[PBE] LiFeP (P4/nmm, tetragonal): electronic density of states near the Fermi level (within about 0.4 eV) = 0.517 states/eV per atom
[PBE] Cs2PdI6 (Fm-3m, cubic), neutral vacant Pd site (VPd), 36-atom cell (remark: doubtful): total magnetization of the cell = 0.000 Bohr magnetons